Compound, Symmetry, expt., Theory, Result
tin(II) sulfide(001), "P4_12_12, #92", "SnS (Pnma): ionisation energy = 4.71 eV (single crystal, 300 K, XPS)", r2SCAN+rVV10, ionization energy 4.66 eV
Zn16Zr15TiN32, P3m1, -, r²SCAN, density 6.20 g/cm³; energy above competing phases 6 meV/atom; cohesive energy 5.28 eV/atom